## PtMgSr2O6 (space group R-3, No. 148)
DFT-r2SCAN results
mean Pt spin magnetic moment including the spin polarization it induces: 1.98 μ_B

## RbCuMnBr6 (space group C2)
r2SCAN+U+rVV10 results
mean Cu spin magnetic moment including the spin polarization it induces: 1 μ_B
mean Mn spin magnetic moment including the spin polarization it induces: 4 μ_B

## CrNa2RbF6 (space group P21/c, No. 14)
r2SCAN+U results
mean Cr spin magnetic moment including the spin polarization it induces: 3 μ_B

## FeNaCs2F6 (space group Fm-3m, No. 225)
r2SCAN+U results
mean Fe spin magnetic moment including the spin polarization it induces: 5 μ_B

## V4CsSe8O24Cl (space group I4, No. 79)
r2SCAN+U results
mean V spin magnetic moment including the spin polarization it induces: 1 μ_B

## CrGeTe3 (chromium germanium telluride) (space group R-3, No. 148)
r2SCAN+rVV10 results
mean Cr spin magnetic moment including the spin polarization it induces: 3 μ_B

## Ca3FeRhO6 (space group R-3c)
r2SCAN+U results
mean Fe spin magnetic moment including the spin polarization it induces: 5 μ_B

## ScCrAsO6 (space group P42nm)
r2SCAN+U results
mean Cr spin magnetic moment including the spin polarization it induces: 2 μ_B

## C4H16Mn2N2O14P2 (space group P21/c, No. 14)
r2SCAN+U+rVV10 results
mean Mn spin magnetic moment including the spin polarization it induces: 5 μ_B

## RhCr (space group C2/m, No. 12)
DFT-r2SCAN results
mean Cr spin magnetic moment including the spin polarization it induces: 2.91 μ_B

## Ti2Si2O7 (space group C2/m)
r2SCAN+U results
mean Ti spin magnetic moment including the spin polarization it induces: 1 μ_B

## FeAsO4 (space group Pmn21)
r2SCAN+U results
mean Fe spin magnetic moment including the spin polarization it induces: 5 μ_B

## layered perovskite potassium tetrafluoromanganate(II)
r2SCAN+U results
mean Mn spin magnetic moment including the spin polarization it induces: 5 μ_B

## TcZn3Tl2F12 (space group R-3m, No. 166)
DFT-r2SCAN results
mean Tc spin magnetic moment including the spin polarization it induces: 3 μ_B

## V2NaO4 (space group C2/c, No. 15)
r2SCAN+U results
mean V spin magnetic moment including the spin polarization it induces: 1.5 μ_B

## Nb2Eu2O7 (space group C2/m, No. 12)
r2SCAN+U results
mean Eu spin magnetic moment including the spin polarization it induces: 6.99 μ_B